Calculated properties

crystal	space group	system	method	remark	Hall carrier density at 295 K from the absolute value of the average Hall coefficient [×10²² cm⁻³]	μ_Hall/ℓ (T = 295 K, MFP ℓ in nm) [cm²/Vs]
LiAuSn	#194	r2SCAN structure	r²SCAN + Boltzmann transport with a constant mean free path	this method missed its lab check	3.05	1.54
ScNi₂Si₂	#139	r2SCAN structure	HSE06 + Boltzmann transport with a constant mean free path	the same calculation in r2SCAN missed its lab check	9.19	0.744
Lu₅Si₃C	#193	r2SCAN structure	LAK + Boltzmann transport with a constant mean free path	the same calculation in r2SCAN missed its lab check; so anisotropic that a polycrystal's value can lie far from the mean	0.910	2.42
Lu₂Pt	#62	r2SCAN structure, axes b < a < c	r²SCAN with spin–orbit coupling + Boltzmann transport with a constant mean free path	the same calculation in r2SCAN missed its lab check; so anisotropic that a polycrystal's value can lie far from the mean	2.84	0.824
Y₃WB₇	#63	r2SCAN structure, axes a < c < b	r²SCAN with spin–orbit coupling + Boltzmann transport with a constant mean free path	the same calculation in r2SCAN missed its lab check	0.203	4.28
Pd₃Pb₂As	#36	r2SCAN structure, axes c < b < a	PBEsol + Boltzmann transport with a constant mean free path	the same calculation in r2SCAN missed its lab check	1.77	1.46
TiRe	Pm-3m	r2SCAN structure	r²SCAN with spin–orbit coupling + Boltzmann transport with a constant mean free path	the same calculation in r2SCAN missed its lab check	3.65	2.57
C14 ScRu₂	-	r2SCAN structure	r²SCAN + Boltzmann transport with a constant mean free path	this method missed its lab check; so anisotropic that a polycrystal's value can lie far from the mean	6.08	1.02
CsCl-type LaZn	#221	r2SCAN structure	PBEsol + Boltzmann transport with a constant mean free path	the same calculation in r2SCAN missed its lab check; the lattice has imaginary phonons at 295 K in one or more functionals	6.30	0.866
Ta₃Al₂C	#213	r2SCAN structure	PBEsol + Boltzmann transport with a constant mean free path	the same calculation in r2SCAN missed its lab check	0.422	4.11
Ti₃Ni₄	#148	r2SCAN structure	PBEsol + Boltzmann transport with a constant mean free path	the same calculation in r2SCAN missed its lab check	2.26	1.65
YCoIn₅	#123	r2SCAN structure	r²SCAN with spin–orbit coupling + Boltzmann transport with a constant mean free path	the same calculation in r2SCAN missed its lab check	5.27	0.606
PdBi	P63/mmc	r2SCAN structure	r²SCAN with spin–orbit coupling + Boltzmann transport with a constant mean free path	the same calculation in r2SCAN missed its lab check	2.86	1.76
Y₂Mo₃Si₄	#14	r2SCAN structure, axes c < a < b	HSE06 + Boltzmann transport with a constant mean free path	the same calculation in r2SCAN missed its lab check	0.260	3.54
La₃Pt₃Bi₄	#220	r2SCAN structure	HSE06 + Boltzmann transport with a constant mean free path	the same calculation in r2SCAN missed its lab check; without dispersion, so weakly bound layers or chains may lie too far apart	2.03	0.767
alpha-ZrSi	-	r2SCAN structure, axes b < c < a	r²SCAN + Boltzmann transport with a constant mean free path	this method missed its lab check; the bands' parts of the mean Hall coefficient nearly cancel, so unequal scattering could change even its sign	0.691	2.92